First-principles data

Zr4Nb2C3N3 in C2/m, bismuth atom occupying a zirconium lattice site (Bi_Zr), site fraction 1/12 / r2SCAN / energy of substitution 7.73 eV
Ni2In3Sb in Fmm2 / PBEsol / theoretical band gap Eg 0.00 eV
FeCoPt2Ni3 in P2/m / MACE-MPA-0 (machine-learned potential) / incompressibility 206 GPa
ScAg2Al3 in P6/mmm / LDA / N(E) within ~0.4 eV of EF 0.340 states/eV per atom
MoReS4 in Pc, two-dimensional crystal, layer number N = 1 / PET-OMat-S (machine-learned potential) (remark: doubtful: it includes the strain energy of another functional's geometry) / E_form -0.63 eV atom⁻¹
ZrRhAu in I4mm, manganese atom occupying a rhodium lattice site (Mn_Rh), site fraction 1/9 / r2SCAN / N(E) within ~0.4 eV of EF 0.477 states/eV per atom / spin polarization near the Fermi level -5.39 % / total spin magnetic moment of the cell 4.839 Bohr magnetons / maximum local spin moment 4.292 Bohr magnetons
Y3MnAl3Si2 in P-62m / LDA (remark: not the ground state) / E_form -0.64 eV atom⁻¹
Ag3Al5 in Cm, (010)-oriented surface, 7.3 Å slab / PBEsol / N(E) within ~0.2 eV of EF 0.393 states/eV per atom